Simulation summary

Within r2SCAN meta-GGA, L12 Rh3Ta is found to have a bulk modulus of 287 GPa.
B2Be (space group P63/mmc) was studied in DFT (PBE), where its formation energy per atom equals 0.12 eV/atom. Experiment gives B2Be (phase not stated) a formation enthalpy of -15.5 kcal/mol (298 K).
FeGeMn8 (space group I41/amd) was studied in r2SCAN meta-GGA, where its magnetic moment equals 0.00 μ_B/atom.
Within r2SCAN meta-GGA, HfRhSi (space group Pnma) is found to have a G of 108 GPa and an E of 274 GPa.
F2Na (space group Immm) was studied in r2SCAN+rVV10, where its ρ_calc equals 2.49 g/cm^3, its energy above the lowest-energy combination of other phases equals 70 meV per atom and its cohesive energy equals 2.92 eV/atom.
GdO2Rb (space group Fd-3m) was studied in DFT (PBE), where its magnetic moment equals 0.00 μ_B/atom.
Ba2CuO5Tc (space group Pmmm) was studied in r2SCAN+rVV10, where its magnetic moment equals 0.00 μ_B/atom.
Within r2SCAN+U, CrO5S (space group P-1) is found to have a magnetic moment of 0.29 μ_B/atom.